Calculated properties

We ran PBEsol on the (110) face of hafnium zirconium titanium nitride HfZr2TiN4 (P4mm, #99) (11.2 Å film) and found that its electronic DOS in a window of about ±0.2 eV centered on the Fermi energy is 0.388 states/eV per atom.

When a 2D form of iridium platinum sulfide IrPt2S6 (C2/m, #12) (1 layer) is calculated with MS1, the electronic DOS in a window of about ±0.2 eV centered on the Fermi energy is 0.645 states/eV per atom.

We ran PBEsol on the copper manganese telluride Cu4MnTe4 (I-42m, #121) and found that its electronic DOS in a window of about ±0.2 eV centered on the Fermi energy is 0.399 states/eV per atom, its spin polarisation near the Fermi level is 42.92 %, its Voigt–Reuss–Hill shear modulus is 21.72 GPa, its E_VRH is 58.38 GPa, its elastic constant C11 is 78.69 GPa and its elastic constant C12 is 52.12 GPa.

When the (100) surface of LaIr2SnSb (P4/nmm) (8.8 Å film) is calculated with rev-vdW-DF2, the electronic DOS in a window of about ±0.2 eV centered on the Fermi energy is 0.648 states/eV per atom.

When the (110) surface of AuCu (Pm-3m) (10.8 Å film) is calculated with LDA, the electronic DOS in a window of about ±0.2 eV centered on the Fermi energy is 0.341 states/eV per atom.

When a (0001) film of VCo3 (about 14 Å thick, with Ni for the outermost Co) is calculated with r2SCAN, the electronic DOS in a window of about ±0.2 eV centered on the Fermi energy is 0.856 states/eV per atom.

When Sr2Pd3 (Cmce) is calculated with r²SCAN+D3(BJ)-ATM, the electronic DOS in a window of about ±0.2 eV centered on the Fermi energy is 0.231 states/eV per atom.

When the (001) face of intermetallic CoCu3Sn6 (P2_1/c, #14) (4.6 Å film) is calculated with LDA, the electronic DOS in a window of about ±0.2 eV centered on the Fermi energy is 0.660 states/eV per atom.

When intermetallic Cr5Fe3 (Cmmm, #65) is calculated with EV93, the electronic DOS in a window of about ±0.2 eV centered on the Fermi energy is 0.730 states/eV per atom, the spin polarisation near the Fermi level is 18.61 % and the maximum site-projected spin moment is 2.442 μB.

We ran PBEsol on the (110) face of intermetallic Sc3RhGa2 (P4/mmm, #123) (7.0 Å film) and found that its electronic DOS in a window of about ±0.2 eV centered on the Fermi energy is 0.966 states/eV per atom.

We ran vdW-DF2 on the (100) face of hafnium niobium iridium oxide HfNb2IrO8 (Cmmm, #65) (10.2 Å film) and found that its electronic DOS in a window of about ±0.2 eV centered on the Fermi energy is 0.411 states/eV per atom.

When the (001) surface of Zr2MoSi6 (C222) (20.0 Å film) is calculated with HISS+SOC, the electronic DOS in a window of about ±0.2 eV centered on the Fermi energy is 0.264 states/eV per atom.

We ran r2SCAN on a (100)-oriented film of intermetallic CaPt2Ga2 (about 8 Å thick (on the ordered crystal's own axes)) and found that its electronic DOS in a window of about ±0.2 eV centered on the Fermi energy is 0.402 states/eV per atom.

We ran HSE06 on the strontium gold copper germanide SrAuCuGe2 (I-4m2, #119) and found that its electronic DOS in a window of about ±0.2 eV centered on the Fermi energy is 0.266 states/eV per atom.

We ran MVS on the (10-10) face of intermetallic Ba2MgSn6 (P-3m1, #164) (6.0 Å film) (remark: doubtful) and found that its electronic DOS in a window of about ±0.2 eV centered on the Fermi energy is 0.365 states/eV per atom.

When the (10-10) surface of HfPtGe (P-62m) (5.8 Å film) is calculated with r²SCAN+SOC, the electronic DOS in a window of about ±0.2 eV centered on the Fermi energy is 0.721 states/eV per atom.